Calculated properties

Ba2AgZn4In3 [P-4m2]; r²SCAN; V/N: 25.0 Å³ per atom